DFT results

Cu<sub>2</sub>CdZnF<sub>8</sub> [Cmme, orthorhombic]
functional: DFT-PBE
remark: doubtful
average electron effective mass: 3.11 m_e

GeSi<sub>2</sub>N<sub>4</sub> [Pm, monoclinic]
functional: PET-OMAD-S+D3(BJ) (machine-learned potential)
volume: 10.9 A^3/atom